Computed values

* CoRh (space group P4mm): r2SCAN meta-GGA density of states N(E) averaged over approximately EF ± 0.2 eV 1.073 states/eV per atom, spin polarization near the Fermi level -27.08 %, maximum site-projected spin moment 2.121 μB
* Ni3CuAl2 (space group P4/mmm): r2SCAN meta-GGA density of states N(E) averaged over approximately EF ± 0.4 eV 0.467 states/eV per atom, Voigt–Reuss–Hill shear modulus 52.16 GPa, Hill Young's modulus EH 142.8 GPa, elastic stiffness c11 191.0 GPa, elastic stiffness c12 178.4 GPa, elastic stiffness c13 173.7 GPa
* YInSe2 (space group R-3m), neutral Y vacancy, 28-atom cell: HSE06 hybrid DFT calculated largest spacing between adjacent energy levels near the Fermi level 1.242 eV, calculated electronic gap between occupied and empty levels 0.000 eV
* TaRhO₄ (space group P2/c), Mn(Rh) center, on 1 of 4 sublattice sites: r2SCAN meta-GGA substitution energy E_sub -2.95 eV